Computed values

r²SCAN predicts that NbWMo2 (Fm-3m) has a 400–700 nm absorption cross section per volume of a sphere in water in the small-particle limit of 11 μm²/μm³ and a 700–1350 nm absorption cross section per volume of a sphere in water in the small-particle limit of 3.8 μm²/μm³.